First-principles data

Pb₄Cd₂S₃Se₃ (space group C2/m) by hybrid DFT (HSE06) => shortest distance from Pb to its first shell of neighbours 2.902 Å, longest distance from Pb to its first shell of neighbours 3.118 Å
Pb₃SnSe₃Te (space group R3m), -2% isotropic strain within the (0001) plane by DFT (r2SCAN) (remark: doubtful: two programs disagree under PBEsol) => shortest distance from Pb to its first shell of neighbours 2.984 Å, longest distance from Pb to its first shell of neighbours 3.322 Å
PbSnTeSe (space group P21/m) by DFT (r2SCAN) => shortest distance from Pb to its first shell of neighbours 3.134 Å, longest distance from Pb to its first shell of neighbours 3.220 Å